First-principles data

Q: What does r²SCAN give for NbLaN₂ in P6₃/mmc (elements: metals)?
A: The E_form of the lowest-energy stoichiometric antisite pair is 3.80 eV.

Q: What does r²SCAN give for GaZnAsS in R3m?
A: The E_form of the lowest-energy stoichiometric antisite pair is 0.83 eV.

Q: What does r²SCAN give for La2MgGa6 in P-3m1?
A: The E_form of the lowest-energy stoichiometric antisite pair is 0.61 eV.

Task: estimate the r²SCAN result for YFe2Al in Pmma.
Answer: E_form of the lowest-energy stoichiometric antisite pair 0.84 eV

Q: What does r²SCAN+rVV10 give for PtLa₃I₃ in I4₁32?
A: The E_form of the lowest-energy stoichiometric antisite pair is 3.81 eV.

Q: What does r²SCAN+rVV10 give for AlCd₂AgTe₄ in I4̄2m?
A: The E_form of the lowest-energy stoichiometric antisite pair is 0.24 eV.

Q: What does r²SCAN give for FeTaB in Pnma (elements: metals)?
A: The E_form of the lowest-energy stoichiometric antisite pair is 3.10 eV.

Q: What does r²SCAN+rVV10 give for CdKSb in P6₃/mmc?
A: The E_form of the lowest-energy stoichiometric antisite pair is 1.86 eV.

Task: estimate the r²SCAN result for NaRbS in P4/nmm.
Answer: E_form of the lowest-energy stoichiometric antisite pair 1.35 eV

Task: estimate the r²SCAN+rVV10 result for InGeTe in R3̄m.
Answer: E_form of the lowest-energy stoichiometric antisite pair 0.47 eV

Q: What does r²SCAN give for InMg₂CuSe₄ in Cm?
A: The E_form of the lowest-energy stoichiometric antisite pair is 0.10 eV.

Task: estimate the r²SCAN result for MgNaAs in P4/nmm (elements: metals).
Answer: E_form of the lowest-energy stoichiometric antisite pair 1.54 eV

Q: What does r²SCAN give for B2 FeSi?
A: The E_form of the lowest-energy stoichiometric antisite pair is 3.96 eV.

Q: What does r²SCAN give for CaNi2Ge2 in I4/mmm?
A: The E_form of the lowest-energy stoichiometric antisite pair is 1.70 eV.

Q: What does r²SCAN give for InPd₃Mg₂La₃ in Amm2?
A: The E_form of the lowest-energy stoichiometric antisite pair is -0.13 eV.

Q: What does r²SCAN give for Pd₃Si in Pnma?
A: The E_form of the lowest-energy stoichiometric antisite pair is 2.70 eV.